At the optB88-vdW//rev-vdW-DF2 level, MoI4* → MoI3* + I* on Mo(110) already carrying 3.6 × 10¹⁴ C2H5/cm² (periodic surface cell of 1.12 square nanometres) (remark: the same calculation in rev-vdW-DF2 missed its lab check on clean surfaces' barriers; the barrier may be too high, as the path starts above the reactants' lowest state; the saddle has no imaginary mode on a rigid slab; the layer rearranges into a higher form than its reference, and a lower one may exist) shows a transition-state level on the energy profile, with the gas-phase reactant as zero of -4.94 eV.

According to r2SCAN+rVV10//rev-vdW-DF2, the step CH3CH(CH3)OH* → CH3CH(CH2)OH* + H* on DMBD-precovered Ru(0001) (1.3 DMBD/nm²) (1.59 nm² cell, dmbd: 2,3-dimethylbutadiene) (remark: the same calculation in rev-vdW-DF2 missed its lab check on clean surfaces' barriers; any barrier to entering the layer is left out) has a transition-state level on the energy profile, with the gas-phase reactant as zero of -0.23 eV.